| Crystal | Case | Method | q_Hirshfeld(Ir) [e] | q_Hirshfeld(O) [e] | Lowest Hirshfeld (stockholder) charge at any one bromine centre [e] | Most positive Br net atomic charge by Hirshfeld partitioning [e] | Integrated spin density on the Ir atom (Hirshfeld partitioning) | Integrated spin density on the O atom (Hirshfeld partitioning) |
|---|---|---|---|---|---|---|---|---|
| gaseous IrOBr3⁺ | doublet, cation of: tribromooxoiridium | ωB97X-D3(BJ) | 0.56 | -0.06 | 0.15 | 0.18 | 0.43 | 0.34 |